DFT results

Within PBEsol, the (100) face of ε-SnCu3 [Pmmn, #59] (4.3 Å thick) is found to have an electron work function of 4.67 eV.
geikielite (MgTiO3) [R-3] was studied in r2SCAN+rVV10, where its formation energy equals -3.30 eV/atom. As measured, it has a formation enthalpy of -1573.6 kJ/mol, or -3.2619 eV/atom.
Hf(V) in NbTaVC3 [P3m1, #156] (sublattice concentration 1/4) was studied in r2SCAN+rVV10, where its mean density of states in a window of roughly ±0.4 eV centred on E_F equals 0.373 states/eV per atom.
A neutral N vacancy in wurtzite AlN [P63mc] (36-atom cell) was studied in PBEsol, where its average nearest-neighbor outward relaxation at the defect site equals -0.027 angstrom and its maximum atomic displacement in the host lattice equals 0.035 angstrom.